First-principles data

When SrNbSe3 in Pm-3m is calculated with BLYP, the formation energy is -1.10 eV per atom.
We ran GGA-PBEsol on MoHf8 in I4/mmm and found that its lowest optical phonon at the zone centre (negative if imaginary) is -47.27 cm⁻¹.
When Li2CuSbS4 in Pc (-1% biaxial strain in the (001) plane) is calculated with LAK, the calculated smallest direct gap is 1.421 eV.
When Cu3Nb2 in P4/nmm is calculated with GGA-PBEsol, the formation energy is 0.06 eV per atom.
When Sn2GaNiO6 in R3 is calculated with CHGNet 0.3.0 (machine-learned potential), the elastic constant C44 is 39.49 GPa, the Poisson's ratio (Hill average) is 0.351, the longitudinal speed of sound in a polycrystal is 4.970 km/s, the transverse speed of sound in a polycrystal is 2.383 km/s and the elastic Debye temperature is 351.4 K.
We ran MACE-MPA-0+D3(BJ) (machine-learned potential) on AlCr2LaO6 in R3 (remark: not the ground state) and found that its volume is 11.0 Å³ per atom.
We ran HSEsol on ordered WTe1.75S0.25 in Pm (biaxial ε_∥ = +1.5%, (001) plane) and found that its calculated band gap is 0.00 eV.
We ran rev-vdW-DF2 on W3NbS5Te3 in P3m1 and found that its volume is 20.8 Å³ per atom.
We ran GGA-PBEsol on RhFeMnGe in F-43m and found that its bulk modulus is 230 GPa.
We ran HSE on ZnAuPtPd2 in Cmcm and found that its density of states within about 0.2 eV of the Fermi level is 0.369 states/eV per atom.
When WMnFeGa in P4222 is calculated with MACE-MPA-0 (machine-learned potential), the volume is 13.1 Å³ per atom.
We ran PET-OMat-S (machine-learned potential) on CoZrAs in P4/nmm and found that its volume is 18.0 Å³ per atom.
We ran DFT-LDA on BiInAuNi3 in P-6m2 (in the Ni3CuInBi lattice) and found that its calculated band gap is 0.00 eV.
When NbRuGe in P-6m2 is calculated with PET-OMAD-S (machine-learned potential), the formation energy is -0.42 eV per atom.
When MoTa4Te10 in R3m is calculated with rVV10, the volume is 27.7 Å³ per atom.
We ran HISS on PuCsCO5 in P63/mmc and found that its calculated band gap is 6.04 eV.